Calculated properties

| Formula | Space group | System | Functional | Lattice constant a [Å] | Lattice constant b [Å] | Lattice constant c [Å] | Mean distance from the doped site to its 4 nearest neighbours [Å] | Change in volume per atom [%] |
|---|---|---|---|---|---|---|---|---|
| Cd5S2SeTe2 | Cm | Br substituting for Te (site 2 of 2), 1 in 6 | r²SCAN | 7.595 | 4.381 | 18.20 | 2.925 | 0.576 |